compound; symmetry; measured; theory; result
ZrHgSnTe; P4/nmm; -; r²SCAN; "mass density 8.64 g cm⁻³; formation energy with respect to competing phases 46 meV per atom; crystal binding energy relative to isolated atoms 3.46 eV per atom; D(E_F) 0.19 per eV per atom"
orthorhombic SiAs2; Pbam; density = 4.3 g/cm³; r²SCAN+rVV10; "mass density 4.23 g cm⁻³; formation energy with respect to competing phases -29 meV per atom; crystal binding energy relative to isolated atoms 3.75 eV per atom"
Be2W2C3; #166; -; r²SCAN; "mass density 11.53 g cm⁻³; formation energy with respect to competing phases 93 meV per atom; crystal binding energy relative to isolated atoms 6.76 eV per atom; D(E_F) 0.11 per eV per atom"
AlMn2NaO6; #146; -; r²SCAN; "mass density 4.54 g cm⁻³; crystal binding energy relative to isolated atoms 5.07 eV per atom"
Mn3Na4Si2O9; #189; -; r²SCAN+U; "mass density 2.87 g cm⁻³; formation energy with respect to competing phases 106 meV per atom"
Rb3CrO7C2; #65; -; PBE+U; mass density 3.59 g cm⁻³
CrBO3; R-3c; -; r²SCAN; "mass density 4.25 g cm⁻³; formation energy with respect to competing phases -35 meV per atom; crystal binding energy relative to isolated atoms 6.16 eV per atom"
LiSnTe2; R-3m; -; r²SCAN; "mass density 5.71 g cm⁻³; formation energy with respect to competing phases 25 meV per atom; crystal binding energy relative to isolated atoms 2.90 eV per atom; D(E_F) 0.30 per eV per atom"
FeAgCl3; #9; -; r²SCAN+rVV10; "mass density 4.36 g cm⁻³; formation energy with respect to competing phases 25 meV per atom; crystal binding energy relative to isolated atoms 3.34 eV per atom"
Fe2Co3Ca2O10; #1; -; r²SCAN; "mass density 4.60 g cm⁻³; formation energy with respect to competing phases 39 meV per atom; crystal binding energy relative to isolated atoms 5.18 eV per atom"
TiCe3Sb5; #193; -; r²SCAN; "mass density 7.34 g cm⁻³; formation energy with respect to competing phases -14 meV per atom; crystal binding energy relative to isolated atoms 4.35 eV per atom; D(E_F) 0.52 per eV per atom"
Fe3Se4Br; Pmn21; -; r²SCAN+rVV10; "mass density 5.12 g cm⁻³; crystal binding energy relative to isolated atoms 3.50 eV per atom"
Cu3EuPb2Sr2O8; #123; -; r²SCAN; "mass density 7.63 g cm⁻³; formation energy with respect to competing phases 2 meV per atom; crystal binding energy relative to isolated atoms 4.68 eV per atom"
GaLa2Ge2; #71; -; r²SCAN; "mass density 6.60 g cm⁻³; formation energy with respect to competing phases 108 meV per atom; crystal binding energy relative to isolated atoms 4.47 eV per atom; D(E_F) 0.66 per eV per atom"
Co4MnB2P; #140; -; r²SCAN; "mass density 7.50 g cm⁻³; formation energy with respect to competing phases 102 meV per atom; crystal binding energy relative to isolated atoms 5.02 eV per atom; D(E_F) 0.40 per eV per atom"
NiLi6Cl8; #225; -; r²SCAN+rVV10; "mass density 2.46 g cm⁻³; formation energy with respect to competing phases 1 meV per atom; crystal binding energy relative to isolated atoms 3.60 eV per atom"